PBEsol run on RbNaCu2Se2 (P-3m1) finished: C44 = 16.23 GPa, Poisson's ratio (Voigt–Reuss–Hill average) = 0.259, polycrystalline P-wave velocity = 3.865 km s⁻¹, vt (polycrystal) = 2.205 km s⁻¹, Debye temperature from elastic constants = 258.5 K